First-principles data

compound & system & method & remark & result \\
\hline
clean Mo(110) surface & band of the wag of NH2 bonded to two Mo (mixed with the twist of NH2 bonded to two Mo; the higher in wavenumber of 2 such; one mode per cell) at the reacting site after the step N2H4 → NH2* + NH2* (N2H4 dissociates at its N-N bond), in-plane cell area of 1.1 nm² & r²SCAN+rVV10 & not checked against measurements; the product may have lower forms & infrared intensity (per cell, field normal to the surface) 0.2 km/mol \\
α-cristobalite SiO2(101) with 4.9 NH2 per nm² & band of the symmetric N-H stretch of weakly hydrogen-bonded NH2 bonded to Si (the higher in wavenumber of 2 such; 3 modes per cell) at the reacting site before the step N-H* + HfCl4 → N-HfCl3* + HCl, 1.6 nm² cell & rev-vdW-DF2 & not checked against measurements; one of several forms of this termination & infrared intensity (per cell, field normal to the surface) 0.2 km/mol \\
NH2/NH-terminated β-Si3N4(0001) (6.0 NH2 nm⁻², 6.0 NH nm⁻²) & band of the bend of NH bonded to Ru and Si (mixed with the bend of CH bonded to two C and Ru; the higher in wavenumber of 2 such; one mode per cell) at the reacting site after the step N-H* + Ru(EtCp)(dmpd) → N-Ru(EtCp)* + Hdmpd (dmpd = 2,4-dimethylpentadienyl), in-plane cell area of 1.5 nm² & rev-vdW-DF2 & not checked against measurements; the product may have lower forms & infrared intensity (per cell, field normal to the surface) 38 km/mol \\
clean Ru(0001) surface & band of the in-plane vibration of H bonded to three Ru (the 3rd highest in wavenumber of 3 such; 2 modes per cell) at the reacting site after the step SiH2Cl* → SiH2* + Cl* (earlier: SiH2Cl2 dissociates at its bond to Cl), in-plane cell area of 1.0 nm² & r²SCAN+rVV10 & not checked against measurements; two H had left the Si atom beforehand, which the equation doesn't show; the product may have lower forms & infrared intensity (per cell, field normal to the surface) 0.2 km/mol \\
H-terminated Si(100)-(2×1) (one H per dimer atom) & band of the bend of CH bonded to two C and Ru (the 5th highest in wavenumber of 5 such; one mode per cell) at the reacting site after the step Si-H* + Ru(EtCp)(dmpd) → Si-Ru(EtCp)* + Hdmpd (dmpd = 2,4-dimethylpentadienyl), in-plane cell area of 1.2 nm² & DFT-PBEsol & not checked against measurements; the product may have lower forms; rough, from few k-points & infrared intensity (per cell, summed over both in-plane directions) 1.3 km/mol \\
bare m-HfO2(-111) & band of the Hf-Cl stretch of Cl bonded to Hf (one mode per cell) at the reacting site before the step HfCl3* → HfCl2* + Cl* (earlier: HfCl4 dissociates at its bond to Cl), in-plane cell area of 1.3 nm² & DFT-PBEsol & not checked against measurements & infrared intensity (per cell, field normal to the surface) 31 km/mol \\
amorphous Al2O3 surface with 7.2 OH groups per nm² & band of the Al-O stretch of OH bonded to Al and Hf (one mode per cell) at the reacting site after the step O-H* + HfCl4 → O-HfCl3* + HCl, in-plane cell area of 1.1 nm² & r²SCAN+rVV10 & not checked against measurements; one small patch, and a learned potential made the glass; other bonds also changed, which the equation doesn't show; the product may have lower forms & infrared intensity (per cell, field normal to the surface) 13 km/mol \\
clean Si0.5Ge0.5(001)(2×1) & band of the scissor of SiH2 bonded to C and Si (one mode per cell) at the reacting site after the step SiH3CH3(g) → SiH2CH3* + H* (at the two atoms of one dimer (bare Si and bare Si)), in-plane cell area of 2.5 nm² & DFT-PBEsol & not checked against measurements; the product may have lower forms; rough, from few k-points & infrared intensity (per cell, summed over both in-plane directions) 85 km/mol \\
amorphous InGaZnO4 with 6.9 OH per nm² & band of the Si-O stretch of O bonded to Ga and Si (one mode per cell) at the reacting site before the step O-H* + O-Si(SiCl3)Cl2* → (O)2Si(SiCl3)Cl* + HCl (earlier: Si2Cl6 binds at O-H and loses Cl as HCl; SiCl3 = trichlorosilyl), 1.2 nm² cell & DFT-PBEsol & not checked against measurements; one small patch, and a learned potential made the glass & infrared intensity (per cell, field normal to the surface) 71 km/mol \\
clean Cu(110) surface & band of the symmetric N-C stretch of CH3 bonded to N (one mode per cell) at the reacting site after the step SiMe3(NMe2) → SiMe3* + NMe2*, in-plane cell area of 1.1 nm² & r²SCAN+rVV10 & not checked against measurements; the product may have lower forms & infrared intensity (per cell, field normal to the surface) 14 km/mol \\
bare beta-Ga2O3 (010) & band of the Hf-O stretch of O bonded to Ga and Hf (mixed with the Ga-O stretch of O bonded to Ga and Hf; one mode per cell) at the reacting site after the step HfCl4 → HfCl3* + Cl*, in-plane cell area of 1.4 nm² & r²SCAN+rVV10 & not checked against measurements; other bonds also changed, which the equation doesn't show; the product may have lower forms & infrared intensity (per cell, field normal to the surface) 77 km/mol \\
bare Co(0001) & band of the symmetric Co-Cl stretch of Cl bonded to three Co (mixed with the motion of the slab's own bonds; one mode per cell) at the reacting site after the step HfCl4 → HfCl3* + Cl*, 0.8 nm² cell & rev-vdW-DF2 & not checked against measurements; the product may have lower forms & infrared intensity (per cell, field normal to the surface) 1.1 km/mol \\